First-principles data

[GGA-PBEsol] Na2HgSiSe4 [I-42m, No. 121]: bulk modulus = 29 GPa
[PET-MAD-S 1.6 (machine-learned potential)] HfZrTaNb5S12 [P1, No. 1]: bulk modulus = 66 GPa
[GGA-PBEsol] TiTaP [Pmmn]: bulk modulus = 185 GPa
[PET-OMAD-S (machine-learned potential)] PtPdPb4 [P4/mmm]: bulk modulus = 63 GPa
[PET-OMAD-S (machine-learned potential)] ZrAuAg2 [I-4m2, No. 119]: bulk modulus = 129 GPa
[PET-OMAD-S (machine-learned potential)] Zr6AlGa2C3 [C2/m, No. 12]: bulk modulus = 118 GPa
[MACE-MPA-0 (machine-learned potential)] SnCd2ZnO4 [Imma, No. 74]: bulk modulus = 82 GPa
[GGA-PBEsol] Ca4Ru [Pm-3m, No. 221]: bulk modulus = 29 GPa